First-principles data

| compound | space group | system | functional | average Hubbard interaction ⟨U⟩ by the linear-response (LR) method [eV] | average metal–ligand intersite Hubbard V from linear response [eV] | PBEsol+U+V d-orbital weight at the VBM [%] |
|---|---|---|---|---|---|---|
| orthorhombic MoBr₂F | Cmcm | element: Mo | PBEsol+U+V | 3.65 | 0.42 | 33 |
| rhombohedral Fe₂MnNi₃O₈ | R3̄m | element: Ni | PBEsol+U+V | 8.19 | 0.92 | 18 |
| Li4V3O7 | P1 | element: V | PBEsol+U+V | 6.00 | 1.09 | 47 |
| monoclinic BaFeS₂O₈ | C2/m | element: Fe | PBEsol+U+V | 8.12 | 1.33 | 10 |